formula & symmetry & case & theory & remark & result \\
\hline
RhBa$_{4}$O & P2/m, monoclinic & - & HSE03 & - & DOS within ~0.4 eV of E$_{F}$ 0.554 states/eV per atom \\
TaTi$_{3}$C$_{2}$ & P6$_{3}$/mmc, hexagonal & - & MS-PBEl & - & DOS within ~0.4 eV of E$_{F}$ 0.587 states/eV per atom \\
ZnNbTi$_{2}$ & I4/mmm, tetragonal & - & PET-MAD-S 1.6 (machine-learned potential) & - & Hill-averaged shear modulus G$_{H}$ 40.69 GPa; Hill Young's modulus E$_{H}$ 109.2 GPa; C$_{11}$ 139.9 GPa; C$_{12}$ 114.7 GPa; C$_{13}$ 86.51 GPa; C$_{33}$ 176.1 GPa \\
ordered Cd$_{0.75}$Hg$_{0.25}$Te (11$\bar{2}$0) & P3m1, trigonal & 6.9 Å film & DFT (LDA) & - & conduction band minimum below the vacuum level 3.9 eV \\
chromium sulfide chloride & Pmmn, orthorhombic & atomically thin sheet, 2 layers & rVV10 & - & net spin moment 1.0 μB/atom \\
RuK$_{2}$O$_{2}$F$_{4}$ & C2/m, monoclinic & - & DFT-HSE06 & - & calculated largest spacing between adjacent energy levels near the Fermi level 3.126 eV; calculated gap between the highest occupied and lowest unoccupied levels 3.126 eV \\
sodium gallate & - & (010)-cut slab, about 7 Å thick, with K for the outermost Na & DFT-PBEsol & - & conduction band minimum below the vacuum level 2.5 eV \\
Sn$_{4}$ZrS$_{4}$Se$_{6}$ & P3m1, trigonal & $\mathrm{Va_{Se}}$ (q = 0) (site 5 of 6), 45-atom cell & r²SCAN+rVV10 & doubtful: the moment doesn't fit the electron count, so bands are partly filled on this k-mesh & M$_{tot}$ per cell 1.751 μ_B; maximum site-projected spin moment 0.309 μ_B \\
ZnLiCo$_{4}$Ge$_{2}$ & P4/mmm, tetragonal & - & DFT-r2SCAN & - & average volume per atom 11 A^3/atom \\
Hf3ZrS7Te & Pm & neutral Zr-on-Hf antisite (next to 4 S), 24-atom cell & HSE06+D3(BJ) & doubtful: the average over energy may be far from the value at the Fermi level itself, and can even change the other way & DOS within ~0.4 eV of E$_{F}$ 0.070 states/eV per atom \\
SnHf$_{2}$S$_{5}$Se & - & $\mathrm{Va_{Hf}}$ (q = 0) (next to 6 S) in a sheet, 27-atom cell & DFT (LDA) & doubtful & conduction band minimum below the vacuum level 5.4 eV \\
chalcopyrite copper gallium telluride & - & - & DFT-PBEsol & - & average volume per atom 27 A^3/atom \\
Sn$_{2}$Ni$_{3}$Sb$_{2}$ (010) & Cm, monoclinic & 8.1 Å film & DFT-PBEsol & - & specific surface energy 1.0 J/m² \\
Cu$_{2}$Pt (11$\bar{2}$0) & P$\bar{3}$m1, trigonal & 6.7 Å film & EV93 & - & DOS within ~0.2 eV of E$_{F}$ 0.528 states/eV per atom \\
RbGeSbBr$_{6}$ & P312, trigonal & $\mathrm{F_{i}}$ (q = 0), 27-atom cell, from the pure elements & AM05 & doubtful: it includes the strain energy of another functional's geometry & E$_{form}$ -0.3 eV \\
LuY$_{3}$La$_{2}$O$_{9}$ & P3m1, trigonal & $\mathrm{H_{i}}$ (q = 0), 45-atom cell & DFT-r2SCAN & - & M$_{tot}$ per cell 1 μ_B; maximum site-projected spin moment 0.091 μ_B \\
2H-tungsten disulfide & - & $\mathrm{Ru_{W}}$, 1 in 8 & HSE06+D3(BJ) & doubtful: it includes the strain energy of another functional's geometry & substitution energy E$_{sub}$ 3.1 eV \\
Cr$_{2}$Ti & - & (10$\bar{1}$0)-cut slab, about 8 Å thick, with Mo for the outermost Cr & DFT-PBEsol & - & vacuum work function 4.1 eV \\
Al$_{4}$RhIr$_{2}$Ti (11$\bar{2}$0) & R$\bar{3}$m, rhombohedral & 8.5 Å film & HISS & not the ground state; doubtful & vacuum work function 4.7 eV \\
In$_{2}$ZnSc (001) & Cmcm, orthorhombic & 7.4 Å film & DFT-PBEsol & - & specific surface energy 0.9 J/m² \\
CuRh$_{2}$W & - & (100)-cut slab, about 8 Å thick ({110} on the underlying tetragonal axes), with Co for the outermost Cu & PBEsol+DMFT & - & highest long-lived on-site d-electron moment in the paramagnetic (PM) phase 1.096 μ_B; highest instantaneous on-site magnetic moment of the d electrons 1.716 μ_B; quasiparticle mass renormalisation 1.780 \\
TaHfN$_{2}$ & P$\bar{3}$m1, trigonal & - & SOGGA & - & DOS within ~0.4 eV of E$_{F}$ 0.407 states/eV per atom \\
TaNa$_{2}$CsS$_{4}$ (100) & I$\bar{4}$2m, tetragonal & 3.6 Å film & DFT-r2SCAN & - & specific surface energy 0.3 J/m² \\
Al$_{4}$CdAs$_{4}$Se & Cm, monoclinic & - & DFT-PBEsol & - & a-axis lattice constant 7.008 Å; b lattice parameter 4.060 Å; c 16.88 Å; calculated density 4.181 g/cm3; ⟨d$_{NN}$⟩ 2.464 Å; average distance between As and its 4 nearest neighbours 2.475 Å \\
CdBiSb & P3m1 & (11-20) surface, 10.6 Å film & DFT (LDA) & doubtful & DOS within ~0.2 eV of E$_{F}$ 0.415 states/eV per atom \\
Ca2SnGeSe4 & P2/m & neutral Se vacancy (next to 3 Ca, 2 Ge and 1 Sn), 32-atom cell & optB88-vdW & - & calculated largest spacing between adjacent energy levels near the Fermi level 0.859 eV; calculated gap between the highest occupied and lowest unoccupied levels 0.859 eV \\
ordered PbS$_{0.5}$Te$_{0.5}$ & R$\bar{3}$m, rhombohedral & $\mathrm{Pb_{Te}}$ (q = 0), 32-atom cell & DFT-PBEsol & doubtful: the moment doesn't fit the electron count, so bands are partly filled on this k-mesh & M$_{tot}$ per cell 1.493 μ_B; maximum site-projected spin moment 0.237 μ_B \\
CoCu3Sn6 & P21/c & (001) surface, 18.2 Å film & optPBE-vdW & doubtful: it includes the strain energy of another functional's geometry & specific surface energy 0.7 J/m² \\
Sr2CuF6 & Cmce & - & DFT-HSE06 & doubtful & calculated largest spacing between adjacent energy levels near the Fermi level 5.543 eV \\
TiMn$_{2}$S$_{4}$ & C2/m, monoclinic & - & HSE03 & - & calculated bandgap energy 0.0 eV \\
BiLa$_{2}$Te (11$\bar{2}$0) & R$\bar{3}$m, rhombohedral & 9.2 Å film & optB88-vdW & doubtful: it includes the strain energy of another functional's geometry & specific surface energy 0.9 J/m² \\
Pb2Sn2S3Te & P-1 & neutral S-on-Pb antisite, 32-atom cell & BEEF-vdW & - & calculated largest spacing between adjacent energy levels near the Fermi level 0.422 eV; calculated gap between the highest occupied and lowest unoccupied levels 0.422 eV \\